Calculated properties

Q: What does HISS give for zinc gallium tin antimonide (ZnGaSnSb<sub>3</sub>) in #44?
A: The average volume per atom is 30.3 A^3/atom.

Q: What does GLLB-SC give for CaPb<sub>2</sub>B<sub>6</sub>O<sub>12</sub> in #148?
A: The reciprocal of the direction-averaged inverse hole effective mass is 1.873 m_0.

Task: estimate the SCAN result for C<sub>14</sub>H<sub>8</sub>Fe<sub>2</sub>N<sub>6</sub>O<sub>4</sub>S<sub>4</sub> in #2 (8 GPa).
Answer: highest spin moment of any atom 2.618 Bohr magnetons

Task: estimate the PBEsol result for SnZnAg<sub>2</sub>STe<sub>3</sub> in #8 ((001) plane strained biaxially by +1%).
Answer: average volume per atom 28.9 A^3/atom